First-principles data

[ωB97M-V//r²SCAN+rVV10] amorphous HfO2 surface with an OH density of 6.7 nm⁻², reaction O-H* + HfCp2Me2 → O-Hf(C5H5)2Me* + CH4 (HfCp2Me2 = bis(cyclopentadienyl)dimethylhafnium) at a full inhibitor layer of trimethoxy(propyl)silane (bound by Si(nPr)(OMe)3 + H* → SiC5H13O2* + CH4O; 2.5 per nm²), 1.19 nm² surface unit cell (remark: not checked against measurements; from a constrained structure, not a true saddle; one patch of a glass that a learned potential made): transition-state energy relative to the separated reactants = 3.19 eV, energy barrier with respect to the adsorbed state = 3.98 eV, change in transition-state energy on inhibition, inhibited minus uninhibited, most favourable site on each surface = 3.52 eV
[transition-state theory on rev-vdW-DF2//r²SCAN+rVV10] amorphous SiO2 surface with an OH density of 4.1 nm⁻², reaction O-H* + Hf(OtBu)4 → O-Hf(OtBu)3* + tBuOH (Hf(OtBu)4 = tetrakis(tert-butoxo)hafnium) at a full inhibitor layer of bis(dimethylamino)dimethylsilane (bound by SiMe2(NMe2)2 + H* → SiC4H12N* + C2H7N; 2.1 per nm²), less one molecule per cell,, 1.45 nm² surface unit cell, gas-phase pressure of 10 Pa (remark: not checked against measurements; one patch of a glass that a learned potential made; the reference layer relaxed to a lower form; the slab has a lower form; with estimated vibrations): base-10 logarithm of the reverse rate coefficient in s⁻¹ at 250 °C = 10.1, log10 of the reaction probability at 250 °C = -7.6
[LAK on r²SCAN geometries] In-Ga-Zn oxide (amorphous, 5:1:3 metal atomic ratio), H atom (neighbours Ga at 1.68 Å (which has 3 O), In at 2.13 Å (5 O); nearest O at 2.74 and 2.75 Å) at an O vacancy holding one H (charge 0; as H on metal; the missing O was bonded to 2 In, 1 Ga and 1 Zn; nearest metals Ga at 2.0 Å, In at 2.1 Å, In at 2.2 Å, Zn at 2.4 Å and In at 3.4 Å) (remark: a learned potential made the glass; this form is never the stable one in HSE06): s-orbital spin population in the atom's PAW sphere = 0.020 electrons
[PBEsol ΔSCF on r²SCAN+rVV10 geometries] Si(100)-(2×1), with one F on each dimer atom, C atom (in CH3AlCl; bonded to 3 H and Al) of reacted AlMe2Cl (split into CH3AlClF (with F from the slab, on F) and CH3 (on Si)), coverage 0.85 per nm² (remark: not checked against measurements; other products may be lower): ΔBE(C 1s) vs. C bonded to 3 H and Al in AlMe2Cl(g) = -0.17 eV